PW6B95-D3(BJ)//ωB97X-D3(BJ) gives the gas-phase abstraction TaH3Cp2 + Br → TaH2Cp2 + HBr (remark: the same calculation in ωB97M-V missed its lab check on transition metals' reaction enthalpies; strong spin-orbit coupling is left out) a ΔH of reaction at 298 K of -98.5 kJ mol⁻¹.

r²SCAN predicts that heavily doped GaAs (F-43m) with 3.12% substitution of Ga by Hg ([Hg] = 6.9×10²⁰ cm⁻³) (without spin-orbit coupling, periodic arrangement of neutral dopant atoms, undoped bulk r2SCAN cell dimensions) (remark: not checked against measurements) has an rms hole–defect scattering matrix element of the dopant multiplied by supercell volume Ω, for q = 0.55 Å⁻¹ at 0.27 eV from the valence band maximum of 100 eV Å³.

DD-r2SCAN predicts that a H_{i}-V_{Ga} pair in zinc-blende AsGa in F-43m (lowest-energy configuration for each charge state) has a minimum principal component of the elastic dipole tensor, charge state -2, Fermi level at the valence band maximum (positive for expansion) of -5.0 eV, an intermediate principal value of the elastic dipole tensor (positive = expansive) for charge state -2, Fermi level at the VBM of -2.9 eV and a largest elastic dipole eigenvalue at charge -2, Fermi energy at the valence-band maximum (positive if the lattice expands) of -2.9 eV.

GGA-PBEsol predicts that structurally amorphous Ni48Al12N40 (melt-quench structure, spins initialised parallel) (remark: some light atoms bonded to each other; partly a metal with trapped N2 molecules; its elements have begun to separate, so it may depend on the cell's size; not fully relaxed; a learned potential made the glass) has a typical nearest Al–Al distance of 3.00 angstrom, a typical nearest-neighbor distance d_NN from Al sites to N atoms of 1.85 angstrom, a typical nearest-neighbor distance d_NN from Al sites to Ni atoms of 2.47 angstrom, a typical nearest N–N distance of 2.76 angstrom, a typical nearest-neighbor distance d_NN from N sites to Ni atoms of 1.83 angstrom and a typical nearest Ni–Ni distance of 2.41 angstrom.